| formula | system | functional | remark | result |
|---|---|---|---|---|
| OSG network (SiCOH) of composition Si22C22O33H66 with as many CH3 groups as silicon atoms | reaction Si-O + HF → Si-F + H-O of one molecule with one Si-O bond, at one 1.63 Å bond picked for a low transition state, with the attacked Si bonded to 3 O and 1 C, and the leaving O to 2 Si at an angle of 132° to the bond | PBE0-D3(BJ) on r2SCAN+rVV10 geometries | the glass is a bond-switching model | calculated gap of the cell at Γ (before the molecule comes) 7.60 eV; calculated gap of the cell at Γ (with the molecule beside it, before it reacts) 7.60 eV; calculated gap of the cell at Γ (in the product) 7.64 eV |
| organosilicate glass (SiCOH) with CH2 as a quarter of its bridges (modelled as Si32C16O48H32) | reaction Si-O + HF → Si-F + H-O of one molecule with one Si-O bond, at one 1.63 Å bond picked for a low transition state, with the attacked Si bonded to 3 O and 1 C, and the leaving O to 2 Si at an angle of 138° to the bond | PBE0-D3(BJ) on r2SCAN+rVV10 geometries | the glass is a bond-switching model | calculated gap of the cell at Γ (before the molecule comes) 7.13 eV; calculated gap of the cell at Γ (with the molecule beside it, before it reacts) 7.14 eV; calculated gap of the cell at Γ (in the product) 7.12 eV |
| carbon-doped oxide (SiCOH) with one CH3 for every three Si (amorphous Si30C10O55H30 model) | reaction Si-CH3 + HF → Si-F + CH4 of one molecule with one Si-CH3 bond, at one 1.83 Å bond picked as typical, with the attacked Si bonded to 3 O and 1 C, and the leaving C to 3 H and 1 Si at angles of 110°, 111° and 112° to the bond | PBE0-D3(BJ) on r2SCAN+rVV10 geometries | the glass is a bond-switching model | calculated gap of the cell at Γ (before the molecule comes) 8.00 eV; calculated gap of the cell at Γ (with the molecule beside it, before it reacts) 8.05 eV; calculated gap of the cell at Γ (at the transition state) 7.96 eV; calculated gap of the cell at Γ (in the product) 8.01 eV |
| SiBCN (amorphous, 8 at% H, model formula Si28B24N54C8H10) | reaction B-N + H2 → B-H + H-N of one molecule with one B-N bond, at one 1.44 Å bond picked for a low product, with the attacked B bonded to 2 N and 1 C, and the leaving N to 1 H and 2 B at angles of 104° and 114° to the bond | PBE0-D3(BJ) on r2SCAN+rVV10 geometries | the glass is a bond-switching model; this glass's gap and easiest reactions may be those of defects | calculated gap of the cell at Γ (before the molecule comes) 4.09 eV; calculated gap of the cell at Γ (with the molecule beside it, before it reacts) 4.09 eV; calculated gap of the cell at Γ (in the product) 4.24 eV |